We ran r2SCAN+rVV10//rev-vdW-DF2 on the reaction MoH2Cp2* → MoH2(cyclo[CCHCHCHCH])(Cp)* + H* on Mo(110) (remark: the same calculation in rev-vdW-DF2 missed its lab check; an adsorbate's ring lies on the surface, and has nearly left its metal; it probably has a faster way to split) and found that its activation energy from the adsorbed reactant is 0.98 eV.
When a zero-bias junction of FE HfO2(001) (Pca2_1) with Ti-terminated TiN(111) on both sides (8 cation planes thick, rock-salt TiN strained to fit the film, abrupt single-domain model, polarization counted from cubic fluorite, with 1 O added for each outermost cation at its top interface, polarized away from the top interface) is calculated with r2SCAN+rVV10 (remark: not checked against measurements; includes any change in the interface's reconstruction), the formation energy of the O-rich interface from the stoichiometric one, referenced to O2 at 0 K without correction is -5.27 eV per O added.
We ran PBEsol on HSE06 geometries on the complex formed by a substitutional vanadium impurity at the Si site and a substitutional F impurity at the C site in 4H-SiC (4H, q = +3, S = 1/2, C(k) and Si(k) sites, approximately C1 symmetry) and found that its summed spin population Σρ(C) is 0.07 electrons, its summed spin population Σρ(F) is 0.01 electrons, its summed spin population Σρ(Si) is 0.09 electrons and its summed spin population Σρ(V) is 0.82 electrons.
We ran r2SCAN on a substitutional Ta impurity at the Ti site (TaTi) in TiSi2 (space group Cmcm) and found that its partial charge on tantalum from Bader analysis is 0.96 e, its local magnetic moment on Ta is 0 μB, its relaxation volume is 1.7 Å3, its closest Ta-Si contact is 2.61 Å and its closest Ta-Ti contact is 3.33 Å.
We ran HSE06 on the Si-Ag pair (SiZn–AgZn) in ZnO (charge +2, spin 1/2, about C1 symmetry, nucleus: O with 3 Zn at 1.95 to 2.00 Å and 1 Ag at 2.13 Å, 2.13 Å from the atom with the most spin) and found that its a_iso(¹⁷O) is -51.1 MHz, its anisotropic ¹⁷O hyperfine coupling constant b (A∥ = a + 2b) is -40.6 MHz, its ¹⁷O CQ is -4.34 MHz, its asymmetry parameter η is 0.10, its integrated spin magnetization in the atom's Voronoi volume is 0.243 electrons and its Ns↑ − Ns↓ in the atom's PAW sphere is 0.008 electrons.
We ran PBEsol ΔSCF on r2SCAN+rVV10 geometries on a C atom (bonded to 2 H, N and C) of intact adsorbed HNEtMe on adsorbate-free Ru (0001) facet (adsorbed at a surface density of 0.99 × 10¹⁴ per cm²) (remark: not checked against measurements) and found that its core-level C 1s binding-energy shift (relative to C bonded to 2 H, N and C in gaseous HNEtMe, after adding the adsorbate-free surface's work function) is -0.54 eV.
We ran DD-PBE0 on HSE06 geometries on P on Ge's site next to a vacancy of Ge in diamond-cubic Ge (space group Fd-3m) (at the measured lattice, charge -2, spin 1/2, about Cs symmetry, nucleus: Ge with 4 Ge at 2.45 to 2.46 Å, 4.32 Å from the atom with the most spin, mean of 2 alike) (remark: probably depends on the cell's size; sensitive to the k-mesh) and found that its integrated spin magnetization in the atom's Voronoi volume is 0.016 electrons.
We ran LAK on r2SCAN geometries on 3C-SiC (F-43m) with Mg on 3.12% of the C sites (1.5×10²¹ cm⁻³) (periodic array of neutral dopants, at the undoped r2SCAN lattice, site symmetry 3m, no spin-orbit coupling) (remark: not checked against measurements; another form is close in energy, and other methods may prefer it; other states lie between the host-like edges) and found that its theoretical Δ(EC − EV) on doping for the host-like band edges is 0.151 eV.
When a parallel bilayer of GaSe-type AlS on GaS in AbbA CaaC stacking (stacking sequence read from the bottom up, capital letters denote anions, lattice-matched by strain) is calculated with r2SCAN+rVV10 (remark: not checked against measurements), the stacking energy relative to AbbA BccB is -0.03 meV per unit cell, the interlayer distance between facing atomic planes is 3.228 Å, the dipole potential step (upper vacuum relative to lower vacuum) is 25.9 mV, the wavenumber of the rigid-layer shear mode is 17.9 cm⁻¹, the rigid-layer LBM frequency is 34.2 cm⁻¹ and the bottom-to-top interlayer electron transfer Δn is -0.92 ×10¹² cm⁻².
We ran r2SCAN+rVV10 on Pca2₁ ZrO2 ((011)-oriented film under +1% epitaxial (biaxial) strain, coherent switching in which polar and spacer layers interchange) and found that its volume per cation site at the transition state is 34.43 Å3 and its theoretical energy gap (at the transition state) is 4.74 eV.
When a Ga atom (bonded to 5 O; 3.25 Å from the defect) at an O vacancy holding one H (charge +1; as H on metal; the missing O was bonded to 1 Ga and 2 Zn; nearest metals Ga at 1.7 Å, Zn at 1.9 Å, Zn at 3.3 Å, Zn at 3.3 Å and Ga at 3.3 Å) in a-Ga-Zn-O (cation ratio Ga:Zn = 1:2) is calculated with HSE06 on r2SCAN geometries (remark: such values missed their lab check; a learned potential made the glass; the sign means little, as η is near 1), the C_Q (e²qQ/h) of ⁷¹Ga is -27.7 MHz.
When the O-Pt pair (O_i–Pt_Si) in Si (μ_tot(q = 0) = 0 μB, μ_tot(q = -1) = 1 μB) is calculated with r2SCAN + one-dimensional multiphonon theory with HSE06 coupling (remark: such values missed their lab check badly, and real capture can be far faster), the electron capture cross section by direct multiphonon emission at 300 K for the defect in charge state 0 is 4.5e-16 cm².
When O interstitial migration in Ta4N5 (space group I4/m) (slowest diffusion direction, parallel to the (001) plane) is calculated with r2SCAN + harmonic transition-state theory (remark: not checked against measurements; most of the impurity would be trapped at vacancies, so a measured diffusivity would be lower), the log10 of the diffusion coefficient in m²/s at 100 °C is -39.7, the log10 of the diffusion coefficient in m²/s at 400 °C is -24.8, the log10 of the diffusion coefficient in m²/s at 800 °C is -17.9, the diffusion activation energy Q (from the slope of the Arrhenius plot at 400 °C) is 2.47 eV and the log₁₀[D₀/(m² s⁻¹)] at 400 °C is -6.3.
When the H-Ge pair (H_i–Ge_Al) in AlN (charge -1, spin 1/2, about Cs symmetry, nucleus: Al with 4 N at 1.84 to 1.91 Å, 3.3 Å from the atom with the most spin, mean of 2 alike) is calculated with PBEsol on HSE06 geometries (remark: this charge is never the stable one), the ²⁷Al nuclear quadrupole coupling constant (NQCC) is -4.69 MHz and the integrated spin magnetization in the atom's Voronoi volume is 0.005 electrons.
We ran LAK on r2SCAN geometries on an O atom (bonded to 4 In at 2.12 to 2.25 Å) in amorphous form of In2O3 (defect-free quenched configuration #7) (remark: such values missed their lab check; a learned potential made the glass) and found that its ¹⁷O quadrupolar coupling constant C_Q is 1.29 MHz.
When Na on Al's site in Al4Sb3As (space group P-43m) (an ordered alloy) is calculated with HSE06 (remark: a further charge may be stable), the most positive thermodynamically stable charge state is 0.00 e and the q_min (lowest stable charge state) is -2 e.